At the GFN1-xTB (tight binding) level, AlGa4InN6 in P3 shows a longitudinal wave speed cL in a polycrystal of 5.486 km s⁻¹, a vt (polycrystal) of 2.970 km s⁻¹ and a θD^el of 415.1 K.